rhombohedral AcCd₂BiO₆ (space group R3, #146), R3 order with 62% unlike pairs / MACE-MPA-0 (machine-learned potential) / energy relative to the R3 order with 71% unlike pairs: 7.367 meV/atom
SrLa2SnO6 (space group R3), R3 order with 67% unlike pairs / mBEEF (remark: doubtful: it includes the strain energy of another functional's geometry) / energy relative to the R3 order with 71% unlike pairs: -4.976 meV/atom